With r2SCAN, we obtain for titanium nickel antimonide (Ti3Ni4Sb4) (I-42m, no. 121) (remark: signs depend on the cell's orientation) a piezoelectric constant e14 of -0.39 C m⁻² and a piezoelectric constant e36 of -0.40 C m⁻².
With r2SCAN+rVV10 and r2SCAN, we obtain for zinc indium aluminum selenide (ZnInAlSe4) (I-4, no. 82) (remark: signs depend on the cell's orientation) a piezoelectric constant e14 of 0.19 C m⁻², a piezoelectric constant e15 of 0.04 C m⁻², a piezoelectric constant e31 of 0.02 C m⁻² and a piezoelectric constant e36 of 0.19 C m⁻².
With r2SCAN, we obtain for Ca3Ga3O14Si2Ta (P321, no. 150) (remark: signs depend on the cell's orientation) a piezoelectric constant e11 of -0.21 C m⁻² and a piezoelectric constant e14 of -1.20 C m⁻². As measured, it has a piezoelectric coefficient e14 of 0.196 C/m² (langasite type, single crystal, 290 K).
Calculations on magnesium hafnium vanadium oxide (MgHfV2O6) (P1, no. 1) with r2SCAN+U and HSE06 (remark: signs depend on the cell's orientation) yield a piezoelectric constant e21 of 0.19 C m⁻², a piezoelectric constant e22 of -0.18 C m⁻², a piezoelectric constant e23 of 0.08 C m⁻², a piezoelectric constant e24 of 0.37 C m⁻², a piezoelectric constant e25 of -0.11 C m⁻² and a piezoelectric constant e26 of 0.23 C m⁻².
Calculations on barium lanthanum sulfide (BaLa2S4) (I-42d, no. 122) with r2SCAN+rVV10 and r2SCAN (remark: signs depend on the cell's orientation) yield a piezoelectric constant e14 of -0.37 C m⁻² and a piezoelectric constant e36 of -0.26 C m⁻².
With r2SCAN+rVV10 and r2SCAN, we obtain for CaGa2Te4 (I422) (remark: signs depend on the cell's orientation) a piezoelectric constant e14 of -0.03 C m⁻².
With r2SCAN, we obtain for vanadium iridium germanide (VIrGe) (F-43m, no. 216) (remark: signs depend on the cell's orientation) a piezoelectric constant e14 of -0.83 C m⁻².
Calculations on MgAs2 (I4122) with r2SCAN (remark: signs depend on the cell's orientation) yield a piezoelectric constant e14 of 0.06 C m⁻².
Calculations on GaPS3Se (P1, no. 1) with r2SCAN (remark: signs depend on the cell's orientation) yield a piezoelectric constant e21 of 0.03 C m⁻², a piezoelectric constant e22 of 0.05 C m⁻², a piezoelectric constant e23 of 0.02 C m⁻², a piezoelectric constant e24 of 0.02 C m⁻², a piezoelectric constant e25 of 0.04 C m⁻² and a piezoelectric constant e26 of 0.02 C m⁻².
With r2SCAN+U and HSE06, we obtain for tetragonal O3PbV (remark: signs depend on the cell's orientation) a piezoelectric constant e15 of 0.89 C m⁻², a piezoelectric constant e31 of 1.25 C m⁻² and a piezoelectric constant e33 of 1.67 C m⁻².
With r2SCAN, we obtain for cadmium beryllium selenide (CdBe2Se3) (Fdd2, no. 43) (remark: signs depend on the cell's orientation) a piezoelectric constant e15 of 0.06 C m⁻², a piezoelectric constant e24 of 0.00 C m⁻², a piezoelectric constant e31 of 0.02 C m⁻², a piezoelectric constant e32 of -0.03 C m⁻² and a piezoelectric constant e33 of 0.01 C m⁻².
With r2SCAN+rVV10 and r2SCAN, we obtain for In3AsP2 (Cc) (remark: signs depend on the cell's orientation) a piezoelectric constant e11 of 0.00 C m⁻², a piezoelectric constant e12 of 0.00 C m⁻², a piezoelectric constant e13 of 0.00 C m⁻², a piezoelectric constant e15 of 0.00 C m⁻², a piezoelectric constant e24 of 0.00 C m⁻² and a piezoelectric constant e26 of 0.00 C m⁻².
Calculations on TiRhAs (F-43m) with r2SCAN (remark: signs depend on the cell's orientation) yield a piezoelectric constant e14 of -0.44 C m⁻².
Calculations on Ag2Al2SeS3 (C2) with r2SCAN (remark: signs depend on the cell's orientation) yield a piezoelectric constant e14 of 0.00 C m⁻², a piezoelectric constant e16 of 0.22 C m⁻², a piezoelectric constant e21 of 0.29 C m⁻², a piezoelectric constant e22 of 0.03 C m⁻², a piezoelectric constant e23 of -0.27 C m⁻² and a piezoelectric constant e25 of -0.15 C m⁻².
Calculations on Cd3SSe2 (Cc, no. 9) with r2SCAN+rVV10 and r2SCAN (remark: signs depend on the cell's orientation) yield a piezoelectric constant e31 of 0.15 C m⁻², a piezoelectric constant e32 of 0.15 C m⁻², a piezoelectric constant e33 of -0.30 C m⁻² and a piezoelectric constant e35 of 0.00 C m⁻².
With r2SCAN, we obtain for calcium magnesium indium sulfide (CaMgIn4S8) (R3m, no. 160) (remark: signs depend on the cell's orientation) a piezoelectric constant e15 of -0.17 C m⁻², a piezoelectric constant e22 of 0.31 C m⁻², a piezoelectric constant e31 of -0.24 C m⁻² and a piezoelectric constant e33 of 0.49 C m⁻².
With r2SCAN, we obtain for lanthanum tantalum nitride (LaTaN3) (Cm, no. 8) (remark: signs depend on the cell's orientation) a piezoelectric constant e31 of -0.22 C m⁻², a piezoelectric constant e32 of 0.69 C m⁻², a piezoelectric constant e33 of 0.86 C m⁻² and a piezoelectric constant e35 of 1.42 C m⁻².
With r2SCAN, we obtain for Ca2La2MgO12Ti3 (P1, no. 1) (remark: signs depend on the cell's orientation) a piezoelectric constant e31 of -0.25 C m⁻², a piezoelectric constant e32 of 0.08 C m⁻², a piezoelectric constant e33 of 0.65 C m⁻², a piezoelectric constant e34 of 0.37 C m⁻², a piezoelectric constant e35 of 0.93 C m⁻² and a piezoelectric constant e36 of 0.04 C m⁻².
Calculations on B2Se4Sr (Cc, no. 9) with r2SCAN (remark: signs depend on the cell's orientation) yield a piezoelectric constant e31 of 0.24 C m⁻², a piezoelectric constant e32 of -0.08 C m⁻², a piezoelectric constant e33 of 0.55 C m⁻² and a piezoelectric constant e35 of -0.09 C m⁻².
Calculations on P2S6V (P1, no. 1) with r2SCAN+rVV10 and HSE06 (remark: signs depend on the cell's orientation) yield a piezoelectric constant e31 of 0.00 C m⁻², a piezoelectric constant e32 of -0.01 C m⁻², a piezoelectric constant e33 of 0.03 C m⁻², a piezoelectric constant e34 of 0.01 C m⁻², a piezoelectric constant e35 of 0.01 C m⁻² and a piezoelectric constant e36 of -0.08 C m⁻².
With r2SCAN, we obtain for Ta2NiRuSn2 (I-42d) (remark: signs depend on the cell's orientation) a piezoelectric constant e14 of 0.89 C m⁻² and a piezoelectric constant e36 of 0.88 C m⁻².
With r2SCAN+rVV10 and r2SCAN, we obtain for cadmium zinc selenide (Cd4ZnSe5) (R3m, no. 160) (remark: signs depend on the cell's orientation) a piezoelectric constant e15 of -0.12 C m⁻², a piezoelectric constant e22 of -0.13 C m⁻², a piezoelectric constant e31 of -0.12 C m⁻² and a piezoelectric constant e33 of 0.20 C m⁻².
With r2SCAN+U and HSE06, we obtain for Fe5O12Si3 (Cc, no. 9) (remark: signs depend on the cell's orientation) a piezoelectric constant e11 of 0.31 C m⁻², a piezoelectric constant e12 of 0.07 C m⁻², a piezoelectric constant e13 of 0.05 C m⁻², a piezoelectric constant e15 of 0.03 C m⁻², a piezoelectric constant e24 of -0.03 C m⁻² and a piezoelectric constant e26 of 0.06 C m⁻².
Calculations on Mg2MnTaO6 (P1) with r2SCAN+U and HSE06 (remark: signs depend on the cell's orientation) yield a piezoelectric constant e11 of 0.00 C m⁻², a piezoelectric constant e12 of 0.06 C m⁻², a piezoelectric constant e13 of -0.17 C m⁻², a piezoelectric constant e14 of 0.28 C m⁻², a piezoelectric constant e15 of -0.14 C m⁻² and a piezoelectric constant e16 of -0.17 C m⁻².